Simulation summary

Compound  Symmetry  Theory  Result
Tl3Cr2HfSe6  C2/m  r2SCAN  mean Bader charge (Tl) 0.48 e; mean Bader charge (Cr) 1.24 e; mean Bader charge (Hf) 2.11 e; mean Bader charge (Se) -1.01 e
CsLiF2  C2/c  r2SCAN  mean Bader charge (Cs) 0.90 e; mean Bader charge (Li) 0.90 e; mean Bader charge (F) -0.90 e
Hf3RhO  Cmcm  r2SCAN  mean Bader charge (Hf) 1.33 e; mean Bader charge (Rh) -2.46 e; mean Bader charge (O) -1.53 e
CaGa2P2  #194  r2SCAN  mean Bader charge (Ca) 1.43 e; mean Bader charge (Ga) 0.63 e; mean Bader charge (P) -1.35 e
SrMoCoP2  #119  r2SCAN  mean Bader charge (Sr) 1.44 e; mean Bader charge (Mo) 0.71 e; mean Bader charge (Co) 0.13 e; mean Bader charge (P) -1.14 e
C5H18B9N  P-1  r²SCAN+rVV10  mean Bader charge (C) 0.20 e; mean Bader charge (H) -0.41 e; mean Bader charge (B) 0.87 e; mean Bader charge (N) -1.54 e
CrZrSnO6  #102  r²SCAN+U  mean Bader charge (Cr) 2.13 e; mean Bader charge (Zr) 2.72 e; mean Bader charge (Sn) 2.59 e; mean Bader charge (O) -1.24 e
SrCeP2  R-3m  r²SCAN+rVV10  mean Bader charge (Sr) 1.43 e; mean Bader charge (Ce) 1.73 e; mean Bader charge (P) -1.58 e
VF3·3H2O  #160  r²SCAN+U+rVV10  mean Bader charge (V) 2.11 e; mean Bader charge (O) -1.28 e; mean Bader charge (H) 0.67 e; mean Bader charge (F) -0.76 e
TiTa4B6  #65  r2SCAN  mean Bader charge (Ti) 1.54 e; mean Bader charge (Ta) 1.14 e; mean Bader charge (B) -1.02 e
LiPtGa2  Fm-3m  r2SCAN  mean Bader charge (Li) 0.86 e; mean Bader charge (Pt) -1.57 e; mean Bader charge (Ga) 0.36 e
Y5Al2Se2  Cmce  r2SCAN  mean Bader charge (Y) 1.43 e; mean Bader charge (Al) -1.95 e; mean Bader charge (Se) -1.63 e
MgCoZn2  #139  r2SCAN  mean Bader charge (Mg) 1.58 e; mean Bader charge (Co) -0.73 e; mean Bader charge (Zn) -0.42 e
C10H10Cl2N6O  #2  r²SCAN+rVV10  mean Bader charge (C) 0.31 e; mean Bader charge (H) 0.24 e; mean Bader charge (O) -1.26 e; mean Bader charge (N) -0.62 e; mean Bader charge (Cl) -0.24 e
KTl2Cl4  #12  r²SCAN+rVV10  mean Bader charge (K) 0.86 e; mean Bader charge (Tl) 0.90 e; mean Bader charge (Cl) -0.67 e
TiGeTe3  #62  r²SCAN+rVV10  mean Bader charge (Ti) 1.50 e; mean Bader charge (Ge) 0.42 e; mean Bader charge (Te) -0.64 e